[SCAN+rVV10] Al3VO7 in R3m (remark: doubtful: it includes the strain energy of another functional's geometry): formation energy = -3.13 eV/atom
[DFT-r2SCAN] orthorhombic ordered Mg0.4Cd0.4Zn0.2S in No. 44: formation energy = -1.17 eV/atom
[r2SCAN+D3(BJ)] tetragonal CuBiSb in No. 107: formation energy = 0.27 eV/atom
[DFT-HSE06] monoclinic GaInO3 in No. 10 (remark: doubtful: it includes the strain energy of another functional's geometry): formation energy = -1.60 eV/atom
[N12] MnCoGe in Pnma (remark: doubtful: it includes the strain energy of another functional's geometry): formation energy = -0.34 eV/atom
[DFT-r2SCAN] rhombohedral ordered PbS0.25Te0.75 in No. 160: formation energy = -0.52 eV/atom
[DFT (LDA)] Fe2Pd3Pt3 in Fmmm (remark: doubtful: it includes the strain energy of another functional's geometry): formation energy = -0.07 eV/atom
[AM05] tetragonal LaMnSb2 in No. 129 (remark: doubtful: it includes the strain energy of another functional's geometry): formation energy = -0.57 eV/atom